Simulation summary

| Formula | System | Theory | Remark | Result |
|---|---|---|---|---|
| CH3C(CH3)NH* → CH3C(CH3)N* + H* on Mo(110) | - | harmonic transition-state theory on optB88-vdW//rev-vdW-DF2 | the same calculation in rev-vdW-DF2 missed its lab check on barriers | log10 of the forward rate coefficient in s⁻¹ at 200 °C 8.6; log10 of the forward rate coefficient in s⁻¹ at 300 °C 9.5; log10 of the forward rate coefficient in s⁻¹ at 400 °C 10.2; log10 of the reverse rate coefficient in s⁻¹ per surface site at 300 °C, for unit coverages of the reacting species -0.9; common logarithm of the reaction probability per molecule striking the surface from the gas at 300 °C 0.0 |
| dehydrogenation of Hacac* to acac* and H* over Ru(0001) | Hacac: acetylacetone (enol), acac: acetylacetonate | harmonic transition-state theory on RPBE//rev-vdW-DF2 | the reactant is unbound in this method, so this means little | log10 of the forward rate coefficient in s⁻¹ at 200 °C 7.7; log10 of the forward rate coefficient in s⁻¹ at 300 °C 8.7; log10 of the forward rate coefficient in s⁻¹ at 400 °C 9.4 |
| reaction O2* → 2 O* on Ir(111) precovered with 1.2 (MeCp) per nm² | in-plane cell area 1.61 nm² | harmonic transition-state theory on RPBE//rev-vdW-DF2 | - | log10 of the forward rate coefficient in s⁻¹ at 200 °C 12.0; log10 of the forward rate coefficient in s⁻¹ at 300 °C 12.2; log10 of the forward rate coefficient in s⁻¹ at 400 °C 12.3; log10 of the reverse rate coefficient in s⁻¹ per surface site at 300 °C, for unit coverages of the reacting species -5.1 |
| reaction Rh(EtCp)(cod)* + O* → Rh(cyclo[CH2CH2CHCHCH2CHCHCH])(EtCp)* + OH* on Rh(111) | cod: 1,5-cyclooctadiene | harmonic transition-state theory on optB88-vdW//rev-vdW-DF2 | the same calculation in rev-vdW-DF2 missed its lab check on barriers | log10 of the forward rate coefficient in s⁻¹ per surface site at 200 °C, for unit coverages of the reactants 0.0; log10 of the forward rate coefficient in s⁻¹ per surface site at 300 °C, for unit coverages of the reactants 2.2; log10 of the forward rate coefficient in s⁻¹ per surface site at 400 °C, for unit coverages of the reactants 3.7; log10 of the reverse rate coefficient in s⁻¹ per surface site at 300 °C, for unit coverages of the reacting species -9.6 |